First-principles data

* Cr1 O6 Te1 in P4mm, external pressure of 20 GPa: PET-MAD-S 1.6 (machine-learned potential) average volume per atom 11.7 Å³/atom
* LiI in P63mc, +2.4% biaxial strain in the (0001) plane, other dimensions held: PET-OMat-S (machine-learned potential) energy difference ΔE with respect to the unstrained lattice 3.821 meV/atom, average in-plane stress (tensile positive) 0.728 GPa
* Mg1 P2 Ru1 in R3m, external pressure of 4 GPa: PBE dilatation ΔV/V -4.351 %
* Ag1 Ga1 S1 Se1 in I2$_1$2$_1$2$_1$, (001) biaxial strain, ε = -2%: GLLB-SC average electron effective mass 0.14 m_0
* Ge2 Ir1 Ni3 Si2 in Pm: PBEsol density of states within about 0.2 eV of the Fermi energy 0.285 states/eV per atom
* Ba2 O9 Sr1 Ti3 in Cmmm, external pressure of 10 GPa: PW91 average volume per atom 12.1 Å³/atom
* ordered In$_{0.25}$Al$_{0.75}$Sb in Pmm2: rSCAN calculated band gap 1.12 eV
* Bi2InSbTe6, sheet: PBE calculated minimum direct energy gap 0.871 eV
* Al1 Ga1 N3 Sc1 in I4mm: MACE-MPA-0 (machine-learned potential) lowest Γ-point phonon frequency excluding acoustic modes (imaginary reported as negative) -107.5 1/cm
* Hf3SnSe8 in C2/m: LDA average volume per atom 23.9 Å³/atom
* ordered Mg$_{0.5}$Zn$_{0.5}$Zr$_2$O$_5$ in Amm2: LDA reciprocal of the direction-averaged inverse hole effective mass 3.193 m_0
* Al2 As1 B2 N3 in Cm: LDA E$_{form}$ -0.80 eV atom⁻¹